Calculated properties

* triclinic Mn2GeSe5 (space group P-1): r2SCAN+rVV10 ΔE_f -0.54 eV atom⁻¹
* trigonal Y4O5 (space group P-3m1): r2SCAN calculated density 5.07 g/cc, formation energy ΔE_cp relative to the most competing phases 66 meV/atom, crystal binding energy relative to isolated atoms 6.93 eV atom⁻¹